Ga4TeSe3 (P6_3mc), temperature: 300, grain: 20 by Boltzmann equation in PET-MAD, on a structure that the potential relaxed and DFT didn't → orientationally averaged lattice thermal conductivity κ_lat with grain-boundary scattering (d = 20 nm, T = 300 K, ML potential, BTE) 2.91 W/m-K
ZnNiMnO4 (P4_322), temperature: 300, grain: 20 by Boltzmann equation in PET-OMat, on a structure that the potential relaxed and DFT didn't → orientationally averaged lattice thermal conductivity κ_lat with grain-boundary scattering (d = 20 nm, T = 300 K, ML potential, BTE) 3.95 W/m-K